r²SCAN + SOC predicts that holes in NH4In(HPO3)2 (space group P63mc) has a highest power factor over relaxation time (300 K) of 8.2 ×10¹⁰ W/(m K² s), a highest power factor over relaxation time (600 K) of 14 ×10¹⁰ W/(m K² s) and a highest power factor over relaxation time (900 K) of 16 ×10¹⁰ W/(m K² s).

r²SCAN + SOC predicts that conduction electrons in ZrP2O6F2 (space group P-3m1) has a highest power factor over relaxation time (300 K) of 8.4 ×10¹⁰ W/(m K² s), a highest power factor over relaxation time (600 K) of 17 ×10¹⁰ W/(m K² s) and a highest power factor over relaxation time (900 K) of 26 ×10¹⁰ W/(m K² s).